| crystal | symmetry | case | experimental value | functional | remark | formation energy [eV per atom] |
|---|---|---|---|---|---|---|
| 4H-SiC | - | P63mc configuration 1 prior to optimization | formation enthalpy = -66.6 kJ/mol (4H) | GGA-PBEsol | - | -0.27 |
| Re6PbGeC2 | P4/mmm, no. 123 | - | - | MS2 | doubtful: it includes the strain energy of another functional's geometry | 0.72 |
| TaCu | Pm-3m, no. 221 | - | - | GGA-PBE | - | 0.20 |
| WMoN2 | P3m1, no. 156 | - | - | GGA-PBE | doubtful: it includes the strain energy of another functional's geometry | -0.10 |
| GdCu9Sn4 | I4/mcm, no. 140 | - | - | PBE+U | - | -0.12 |
| LuPtSn2 | P4/mmm, no. 123 | - | - | MACE-MPA-0 (machine-learned potential) | - | -0.58 |
| GaNbCGe | P3m1, no. 156 | - | - | MACE-MPA-0 (machine-learned potential) | - | 0.22 |
| AlIn3O6 | R32 | R3 order with 38% unlike pairs | - | r²SCAN | - | -2.19 |
| AlB3N3P | Cm, no. 8 | - | - | GGA-PBEsol | - | -0.71 |
| TiNbCo3Al3 | R-3m | - | - | MACE-MPA-0 (machine-learned potential) | - | -0.24 |
| CoNi2Al6 | I4/mmm | - | - | SevenNet-0 (machine-learned potential) | - | -0.49 |
| NbGeC2 | P3m1, no. 156 | - | - | MS2 | doubtful: it includes the strain energy of another functional's geometry | 0.28 |